Calculated properties

Formula & Space group & System & Functional & Remark & Result \\
\hline
Hf₂TaIr₅ & Pbam, orthorhombic & - & DFT-PBEsol & - & formation energy -0.8 eV/atom \\
Mn₃B₂ & P4/mbm, tetragonal & - & DFT-HSE06 & - & magnetic moment 1.5 μB/atom \\
ordered InP₀.₁₂₅As₀.₈₇₅ & R3m, rhombohedral & - & DFT-PBEsol & - & formation energy -0.2 eV/atom \\
Be₂SiCN₄ & I4̄, tetragonal & - & DFT-HSE06 & - & computed band gap 5.0 eV \\
(1 0 0) Pt₂CuGa surface & I4/mmm, tetragonal & 6.0 Å film & r2SCAN+SOC & - & density of states within about 0.2 eV of the Fermi level 0.388 states/eV per atom \\
NiAs-type SnCu & - & substitutional Pt on the Sn site (Pt_Sn), 1 in 16 & mBEEF & - & density of states within about 0.4 eV of the Fermi level 0.341 states/eV per atom \\
Ta2Co3Si & P63/mmc & (10-10) surface, 8.3 Å film & MACE-MPA-0 (machine-learned potential) & - & surface energy 2.9 J/m2 \\
Zr₂Zn₃Sn₃ & Pmmm, orthorhombic & - & SevenNet-l3i5 (machine-learned potential) & - & volume 20 Å³/atom \\
TiRuAl₅ & P4/mmm, tetragonal & substitutional Nb on the Ti site (Nb_Ti), 1 in 4 & r2SCAN-L & - & density of states within about 0.4 eV of the Fermi level 0.421 states/eV per atom \\
K₂FeGeTe₄ & I4̄2m, tetragonal & substitutional Cr on the Fe site (Cr_Fe), 1 in 4 & DFT-r2SCAN & - & net spin moment of the cell 16 μB; largest spin moment on one atom 3.820 μB \\
MgGa₂SnN₄ & I4̄2m, tetragonal & - & DFT-HSE06 & - & computed widest gap near the Fermi level 2.433 eV; computed gap between filled and empty levels 2.433 eV \\
(1 0 0) LaCuNiGe₂ surface & P4/nmm, tetragonal & 8.4 Å film & DFT (LDA) & - & work function 4.2 eV \\
PdSeO3 & - & neutral Pd vacancy in a sheet, 40-atom cell & BLYP & doubtful: the moment doesn't fit the electron count, so bands are partly filled on this k-mesh & net spin moment of the cell 1.491 μB; largest spin moment on one atom 0.265 μB \\
BaSr2Fe3O9 & P-3m1 & - & DFT-r2SCAN & - & magnetic moment 0.8 μB/atom \\
ordered KAl₀.₅Ga₀.₅Se₂ & C2, monoclinic & - & DFT-HSE06 & - & hole mass (harmonic mean over directions) 1.268 m_e; energy of mixing from KGaSe2 and KAlSe2 in the C2/c structure 1.804 meV/atom \\
Fr₄TlF₅ & I4, tetragonal & neutral F vacancy (V_F) (5-fold site), 40-atom cell, from the pure elements & DFT-PBEsol & - & formation energy 5.0 eV \\
PtPd₉Sn₂ & P4/mmm, tetragonal & - & vdW-DF-cx & - & density of states within about 0.4 eV of the Fermi level 0.933 states/eV per atom \\
TiNbGe2Si2 & C2 & (100) surface, 8.5 Å film & MACE-MPA-0 (machine-learned potential) & - & surface energy 1.7 J/m2 \\
Ti₂SnN & R3m, rhombohedral & - & DFT-r2SCAN & - & lattice constant a 3.093 Å; lattice constant c 20.69 Å; density 6.642 g/cm³; mean distance to the nearest neighbour 2.310 Å; shortest distance between two atoms 2.103 Å \\
Mg3RuRh2Sn3 & P-62m & neutral Mg vacancy, 27-atom cell, from the pure elements & MACE-MPA-0 (machine-learned potential) & - & formation energy 1.7 eV \\
Ca₂ZrPd₉ & P4/mmm, tetragonal & neutral Pd vacancy (V_Pd) (site 2 of 4), 24-atom cell, from the pure elements & PET-OMAD-S (machine-learned potential) & - & formation energy 0.9 eV \\
NbRu₃Ge₂ & P4/mmm, tetragonal & neutral Ge-on-Nb antisite (Ge_Nb), 24-atom cell & LAK & - & density of states within about 0.4 eV of the Fermi level 0.378 states/eV per atom \\
Ag2Cu2Al3 & R3m & neutral Cu vacancy (next to 6 Al and 6 Cu), 28-atom cell & DFT-r2SCAN & - & density of states within about 0.4 eV of the Fermi level 0.273 states/eV per atom \\
(0 1 0) In₃AsS₃ surface & Cm, monoclinic & 6.1 Å film & rMS-RPBEl & - & ionization potential 5.5 eV \\
(0001) Au₂AgZn₄ surface & R3̄m, rhombohedral & 6.9 Å film & DFT-HSE06 & - & computed band gap 0.0 eV \\
CrB-type ZrSi & - & substitutional Pt on the Si site (Pt_Si), 1 in 12 & DFT-r2SCAN & - & lattice constant a 3.802 Å; lattice constant b 9.982 Å; lattice constant c 3.774 Å; mean distance from the doped site to its 9 nearest neighbours 2.743 Å; change in volume per atom 1.627 % \\
rhombohedral NdOF & R-3m & (0001) surface, 6.5 Å film & PET-OMat-S+D3(BJ) (machine-learned potential) & - & surface energy 1.1 J/m2 \\
ordered IrGa₀.₇₅Al₀.₂₅ & P4/mmm, tetragonal & neutral Al-on-Ga antisite (Al_Ga) (site 1 of 2), 32-atom cell, from the pure elements & PET-MAD-S 1.6 (machine-learned potential) & - & formation energy -1.2 eV \\
wurtz-stannite MgCu₂SiS₄ & - & substitutional In on the Si site (In_Si), 1 in 4 & r2SCAN+D3(BJ)-ATM & - & substitution energy 0.9 eV \\
In3Al2As4Sb & Imm2 & (010) surface, 8.5 Å film & DFT-HSE06 & - & mean distance to the nearest neighbour 2.554 Å; distance between the film's outermost nuclei 7.098 Å; shortest distance between two atoms 2.432 Å \\
CoCu₃ & C2/m, monoclinic & - & HISS & - & magnetic moment 0.5 μB/atom \\
HfAt₄ & P1̄, triclinic & substitutional Zr on the Hf site (Zr_Hf), 1 in 6 & rVV10 & - & substitution energy -0.3 eV \\